* Cd₂AgCu₃Si₂O₄Te₄ in #5: r²SCAN density 5.133 g/cm³, mean distance to the nearest neighbour 2.072 Å, lattice constant a 8.648 Å, lattice constant b 9.579 Å, lattice constant c 9.401 Å, β of the conventional cell 106.5 °
* MoTi₅CrN₇ in #160: GGA-PBEsol density 6.228 g/cm³, mean distance to the nearest neighbour 2.084 Å, lattice constant a 2.965 Å, lattice constant c 50.99 Å, mean distance from the Mo site to its 6 nearest neighbours 2.156 Å
* Ba4AsI5 in Immm: GGA-PBEsol density 4.678 g/cm³, mean distance to the nearest neighbour 3.355 Å, lattice constant a 4.986 Å, lattice constant b 9.121 Å, lattice constant c 19.65 Å, mean distance from the I site to its first shell of neighbours 3.643 Å
* Ta2Nb4As3Bi3 in Cm: r²SCAN density 10.83 g/cm³, mean distance to the nearest neighbour 2.685 Å, lattice constant a 12.89 Å, lattice constant b 3.609 Å, lattice constant c 10.89 Å, β of the conventional cell 106.4 °
* Zn₄Pb₄Se₇Te in #156: r²SCAN density 6.064 g/cm³, mean distance to the nearest neighbour 2.638 Å, lattice constant a 4.117 Å, lattice constant c 33.04 Å, mean distance from the Pb site to its 4 nearest neighbours 3.010 Å
* AlAuPt₂ in #123: GGA-PBEsol density 16.94 g/cm³, mean distance to the nearest neighbour 2.653 Å, lattice constant a 2.868 Å, lattice constant c 7.318 Å, mean distance from the Pt site to its 12 nearest neighbours 2.780 Å
* Au₇Ru in #225: r²SCAN density 18.04 g/cm³, mean distance to the nearest neighbour 2.888 Å, lattice constant a 8.168 Å, mean distance from the Au site to its 12 nearest neighbours 2.888 Å
* Ti₄Cu₅Pt in #156: GGA-PBEsol density 8.474 g/cm³, mean distance to the nearest neighbour 2.625 Å, lattice constant a 2.681 Å, lattice constant c 22.16 Å, mean distance from the Ti site to its 12 nearest neighbours 2.751 Å
* Nd₂S₂Te in #139: GGA-PBEsol density 6.029 g/cm³, mean distance to the nearest neighbour 2.880 Å, lattice constant a 4.393 Å, lattice constant c 13.71 Å, mean distance from the Nd site to its 4 nearest neighbours 2.694 Å
* La₂GeCl₂ in #166: r²SCAN+D3(BJ) density 4.578 g/cm³, mean distance to the nearest neighbour 2.974 Å, lattice constant a 4.360 Å, lattice constant c 27.85 Å, mean distance from the La site to its 6 nearest neighbours 3.001 Å
* 9R Cu: r²SCAN density 9.224 g/cm³, mean distance to the nearest neighbour 2.521 Å, lattice constant a 2.521 Å, lattice constant c 18.70 Å, mean distance from the Cu site to its 12 nearest neighbours 2.529 Å; vs experiment: Cu (fcc, Fm-3m): density 8.92 g/cm³ (298 K)
* CuUP₂ in #129: GGA-PBEsol density 9.487 g/cm³, mean distance to the nearest neighbour 2.547 Å, lattice constant a 3.685 Å, lattice constant c 9.371 Å, mean distance from the P site to its first shell of neighbours 2.604 Å; vs experiment: CuUP2 (tetragonal): density 9.01 g/cm³
* Ag3AlS4 in I-42m: r²SCAN density 4.526 g/cm³, mean distance to the nearest neighbour 2.340 Å, lattice constant a 5.594 Å, lattice constant c 11.23 Å, mean distance from the Ag site to its 4 nearest neighbours 2.489 Å
* Ti2AuAg in Pmma: r²SCAN density 9.881 g/cm³, mean distance to the nearest neighbour 2.730 Å, lattice constant a 4.640 Å, lattice constant b 4.639 Å, lattice constant c 6.255 Å, mean distance from the Ti site to its 14 nearest neighbours 2.981 Å
* Pt₂VTa₅ in #115, spins antiparallel between neighbouring (110) planes: GGA-PBEsol density 17.03 g/cm³, mean distance to the nearest neighbour 2.606 Å
* As₂Ga₂S₃Te₃ in #160: r²SCAN+rVV10 density 5.471 g/cm³, mean distance to the nearest neighbour 2.646 Å, lattice constant a 3.780 Å, lattice constant c 56.54 Å, mean distance from the As site to its 6 nearest neighbours 2.750 Å